Calculated properties

the c-C5H6 adsorbate on the (10-15) facet of Ru was studied in r2SCAN+rVV10//rev-vdW-DF2 (remark: the same calculation in rev-vdW-DF2 missed its lab check), where its adsorption energy (negative values indicate binding) equals -3.18 eV and its formation energy with CH4(g) and H2(g) as reference states equals 3.59 eV. acetic acid adsorbed on θ-TaN(0001), with a full layer of NH in the places of the next N (coverage 1.12 per nm², intact) was studied in vdW-DF2 (remark: not checked against measurements; an idealized termination), where its E_ads (negative for stable adsorption) equals -0.37 eV. Within RPBE-D3//r2SCAN+rVV10, the H adatom on F-terminated Si(111), each top Si atom bearing one F (coverage of 0.87 × 10¹⁴ cm⁻²) (remark: not checked against measurements; an idealized termination; a bond of the surface opens) is found to have an E_ads (negative for stable adsorption) of -0.93 eV and an adsorption energy relative to ½ H2 of 1.36 eV. HF/a-HfO2 (6.7 F nm⁻²) (molecular adsorption, coverage 0.84 nm⁻²) was studied in RPA+rSE@PBEsol//r2SCAN+rVV10 (remark: not checked against measurements; one small patch, and a learned potential made the glass; the surface is metastable, as it has a lower form; at best metastable, as a reacted form is lower in r2SCAN+rVV10; a bond of the surface opens), where its E_ads (negative for stable adsorption) equals -1.02 eV. Within r2SCAN+rVV10, SiMe2(NMe2)2 adsorbed on bare α-MoO3(010) (molecular adsorption, coverage 0.77 nm⁻²) (remark: not checked against measurements; the gap nearly closes, so it's sensitive to the cell and method; at best metastable, as a reacted form is lower in r2SCAN+rVV10) is found to have an E_ads (negative for stable adsorption) of -1.04 eV. Within optB88-vdW//rev-vdW-DF2, the Si-terminated HfSi(210) slab with Si3H8 adsorbed (bulk axes b < c < a) (remark: the same calculation in rev-vdW-DF2 missed its lab check; an adsorbate has partly split) is found to have an adsorption energy (negative values indicate binding) of -2.26 eV and a formation energy with SiH4(g) and H2(g) as reference states of -2.06 eV. Within RPBE, CH3 on clean W(110) (molecular adsorption, coverage 0.88 nm⁻²) (remark: the same calculation in r2SCAN+rVV10 missed its lab check) is found to have an E_ads (negative for stable adsorption) of -2.12 eV. ZnMe2 adsorbed on α-cristobalite SiO2(101) with 4.9 single silanols per nm² (molecular adsorption, coverage 0.61 nm⁻²) was studied in HSE06-D3//r2SCAN+rVV10 (remark: the same calculation in r2SCAN+rVV10 missed its lab check), where its E_ads (negative for stable adsorption) equals -0.55 eV. Within RPBE//rev-vdW-DF2, adsorbed CF3CHCHC(CF3)O on Al-terminated θ-CuAl2(001) (remark: the same calculation in rev-vdW-DF2 missed its lab check) is found to have an adsorption energy (negative values indicate binding) of -1.81 eV and an E_f (vs. H2O(g), CH4(g), HF(g), H2(g)) of 9.11 eV. Within RPBE//rev-vdW-DF2, MoOCl3 adsorbed on the Mo/N-terminated (001) surface of β-Mo2N (remark: the same calculation in rev-vdW-DF2 missed its lab check) is found to have an adsorption energy (negative values indicate binding) of -3.68 eV and a formation energy referenced to solid Mo and gas-phase HCl, H2O and H2 of -4.32 eV. atomic oxygen on an amorphous InGaZnO4 surface with 6.9 OH groups per nm² (coverage of 0.86 × 10¹⁴ cm⁻²) was studied in RPBE-D3//r2SCAN+rVV10 (remark: not checked against measurements; one small patch, and a learned potential made the glass; the surface is metastable, as it has a lower form; a bond of the surface opens), where its E_ads (negative for stable adsorption) equals -2.32 eV and its adsorption energy relative to ½ O2 equals 0.57 eV. BrF3 adsorbed on hydroxylated α-Al2O3(0001), with 15.3 bridging OH per nm² (coverage 0.73 per nm², intact) was studied in r2SCAN+rVV10 (remark: not checked against measurements), where its E_ads (negative for stable adsorption) equals -1.53 eV. atomic Cl adsorbed on Si-terminated C54-TiSi2(111) precovered with 4.4 CH3CH(CH3)O per nm² (surface cell area 1.36 nm²) was studied in optB88-vdW//rev-vdW-DF2 (remark: the same calculation in rev-vdW-DF2 missed its lab check on clean surfaces; the surface itself rearranges; the layer has a lower arrangement that the search missed; the search may have missed a lower arrangement of the layer), where its adsorption energy (negative values indicate binding) equals -3.27 eV and its ΔΔE_ads vs. clean surface (positive = weaker binding) equals -0.02 eV. Within ωB97M-V//r2SCAN+rVV10, NiCp2 adsorbed on β-Si3N4(0001) with 6.0 NH2 and 6.0 NH per nm² (coverage 0.67 per nm², intact) (remark: not checked against measurements) is found to have an E_ads (negative for stable adsorption) of -0.57 eV. Within RPA@PBEsol//r2SCAN+rVV10, HF adsorbed on AlN(0001) with NH2 on 3/4 of the top Al atoms and NH3 on the remaining 1/4 (molecular adsorption, coverage 1.00 nm⁻²) (remark: not checked against measurements; the slab has an unscreened polarization field; at best metastable, as a reacted form is lower in r2SCAN+rVV10) is found to have an E_ads (negative for stable adsorption) of -0.25 eV. RuO4 over hydroxylated h-La2O3(0001) (hexagonal, 10.0 OH per nm²) (molecular adsorption, coverage 0.83 nm⁻²) was studied in ωB97M-V//r2SCAN+rVV10 (remark: not checked against measurements; its spin isn't that in which it was relaxed; one of several forms of this termination; the surface is metastable, as it has a lower form), where its E_ads (negative for stable adsorption) equals -1.57 eV. Within vdW-DF2, tBuNH2 adsorbed on bare TiN(100) (molecular adsorption, coverage 0.86 nm⁻²) (remark: the same calculation in r2SCAN+rVV10 missed its lab check) is found to have an E_ads (negative for stable adsorption) of -0.96 eV. OH adsorbate on the clean (110) face of rutile-structured TiO2 (molecular adsorption, coverage 0.87 nm⁻²) was studied in r2SCAN+rVV10 (remark: not checked against measurements; a self-trapped state could be lower; the gap nearly closes, so it's sensitive to the cell and method; depends on the slab's thickness; a bond of the surface opens), where its E_ads (negative for stable adsorption) equals -1.35 eV. Within rev-vdW-DF2//r2SCAN+rVV10, BCl3/Ge(100)-p(2×2), clean surface with buckled dimers (molecular adsorption, coverage 0.78 nm⁻²) (remark: the same calculation in r2SCAN+rVV10 missed its lab check; partly dissociated, with a bond stretched by over 18%; at best metastable, as a reacted form is lower in r2SCAN+rVV10) is found to have an E_ads (negative for stable adsorption) of -0.80 eV. a TiBr3 adsorbate on γ-phase TiAl(110) with Al termination was studied in RPBE//rev-vdW-DF2 (remark: the same calculation in rev-vdW-DF2 missed its lab check; may include the slab's own magnetism), where its adsorption energy (negative values indicate binding) equals -1.80 eV and its formation energy w.r.t. Ti(s) + HBr(g) + H2(g) equals -4.70 eV. Within rev-vdW-DF2//r2SCAN+rVV10, Ru(EtCp)2 adsorbed on a free monolayer of MoS2 (molecular adsorption, coverage 0.72 nm⁻²) (remark: not checked against measurements) is found to have an E_ads (negative for stable adsorption) of -0.71 eV. HiPr-amd adsorbed on Al/Ni-terminated NiAl(110) (HiPr-amd: N,N'-diisopropylacetamidine) was studied in optB88-vdW//rev-vdW-DF2 (remark: the same calculation in rev-vdW-DF2 missed its lab check), where its adsorption energy (negative values indicate binding) equals -1.56 eV and its E_f [CH4(g)/NH3(g)/H2(g) reference] equals 5.07 eV. NMe3 adsorbed on diamond(100)-(2×1), with one H on each dimer atom (molecular adsorption, coverage 0.99 nm⁻²) was studied in ωB97M-V//r2SCAN+rVV10 (remark: not checked against measurements), where its E_ads (negative for stable adsorption) equals -0.44 eV. Within rev-vdW-DF2//r2SCAN+rVV10, CH4 adsorbate on the clean (110) face of rutile-structured SnO2 (molecular adsorption, coverage 0.78 nm⁻²) (remark: depends on the slab's thickness) is found to have an E_ads (negative for stable adsorption) of -0.29 eV.